Calculations on Ga8PdZr2 [P4/mmm] with r²SCAN yield an absorption of a small sphere in water (400 to 700 nm) of 13 μm²/μm³ and an absorption of a small sphere in water (700 to 1350 nm) of 3.9 μm²/μm³.
Calculations on Se6Sn2TaTl3 [C2/m] with r2SCAN+rVV10 yield a calculated band gap of 0.5 eV.
With r²SCAN, we obtain for Ga4Ge2LaRh [P4/mmm] a unscreened plasma energy of free electrons of 3.84 eV, a least unscreened plasma energy over polarisations of 3.57 eV, a lowest plasmon of 15.14 eV, a plasmonic quality −ε1/ε2 at 633 nm of 0.06, a sunlight absorbed by an opaque piece of 38 % and a daylight through a 10 nm film of 21 %.
With r²SCAN, we obtain for BaCu [Pnma] a unscreened plasma energy of free electrons of 2.44 eV, a least unscreened plasma energy over polarisations of 2.15 eV, a lowest plasmon of 6.75 eV, a plasmonic quality −ε1/ε2 at 633 nm of 0.55, a sunlight absorbed by an opaque piece of 43 % and a daylight through a 10 nm film of 46 %.
With r²SCAN, we obtain for Sr9Tl4H [I4/m] a colour CIELAB (L*) of 76, a colour CIELAB (a*) of 2, a colour CIELAB (b*) of 4 and a colour CIELAB (C*) of 5.
With r2SCAN+rVV10, we obtain for La2YHfAs4 [P2/m] a states at the Fermi level per eV per atom of its element (La 5d) of 0.32, a states at the Fermi level per eV per atom of its element (La 4f) of 0.065, a states at the Fermi level per eV per atom of its element (Y 4d) of 0.24, a states at the Fermi level per eV per atom of its element (Hf 5d) of 0.48, a states at the Fermi level per eV per atom of its element (As 4s) of 0.002 and a states at the Fermi level per eV per atom of its element (As 4p) of 0.076.
Calculations on C8H16Br4S2Te [P21/c] with r2SCAN+rVV10 shifted to the HSE06 gap yield a calculated onset above band gap of 0.03 eV, an onset of direct absorption at 10 per μm of 2.68 eV, a direct absorption at 589 nm of 0.00 per μm and an efficiency of an ideal solar cell 0.5 μm thick by direct absorption of 8.4 %.
With r2SCAN+rVV10, we obtain for C5H4MnN2O5 [P21] a Curie Weiss temperature of -28 K.
Calculations on GaIrY2 [P21/m] with r²SCAN yield a resistivity times mean free path along worst axis of 28.2 ×10⁻¹⁶ Ω m².
Calculations on MoNi4V [C2/m] with r²SCAN yield an elastic constant (C46) of 4.7 GPa.
Calculations on ordered Zr0.75Ti0.25Si [Pm] with r²SCAN yield a shear modulus of 98.5 GPa, a Young's modulus of 242 GPa, a Poisson ratio of 0.23, a density of 5.30 g/cm³, a hydrostatic bulk modulus of 149 GPa and a universal anisotropy index of 0.33.
Calculations on BiScBr6 [C2] with r2SCAN shifted to the HSE06 gap + spin-orbit coupling yield an onset of direct absorption at 1 per μm of 3.52 eV, a calculated onset above band gap of 0.05 eV, an onset of direct absorption at 10 per μm of 3.56 eV, a direct absorption at 589 nm of 0.00 per μm and an efficiency of an ideal solar cell 0.5 μm thick by direct absorption of 1.2 %.